Calculated properties

formula  space group  theory  shear modulus [GPa]  Young's modulus [GPa]
NaCa2Ge3O8(OH)  P-1  DFT (r2SCAN)  39  101
TbCuO2  R-3m  DFT (r2SCAN)  35  97
B2S2O9  C2  r2SCAN+rVV10  42  94
Ba2Pd9Sb3  C2/c  DFT (r2SCAN)  29  78
Ag2HgSnSe4  Pmn21  r2SCAN+rVV10  11  30
LiTaSiO5  P21/c  DFT (r2SCAN)  66  171
Sc2TeO6  P321  r2SCAN+rVV10  73  192
Y2Ti2O5S2  I4/mmm  DFT (r2SCAN)  67  175
VMo4Ge3  I4/mcm  DFT (r2SCAN)  110  284
FeB2  Pmmn  DFT (r2SCAN)  170  424
BaCu4Ge2  R-3m  DFT (r2SCAN)  31  83
MgGeO3  Pbca  DFT (r2SCAN)  66  166